{"compound": "Hf(HCl)(NH2)CpCl adsorbed on Hf/N-terminated HfN(100)", "method": "rev-vdW-DF2", "remark": "this method missed its lab check; some starts fell apart, so it may be short-lived", "ΔE_form, energy zero set by solid Hf and CH4, HCl, NH3 and H2 gases [eV]": 0.39}
{"compound": "amorphous oxide with a metal composition of In:Ga:Zn = 1:3:2", "system": "O atom (bonded to 1 In and 2 Ga at 1.86 to 2.21 Å), defect-free, quenched sample 8", "method": "r2SCAN with semicore states", "remark": "such values missed their lab check; a learned potential made the glass", "¹⁷O quadrupolar coupling constant C_Q [MHz]": 3.83}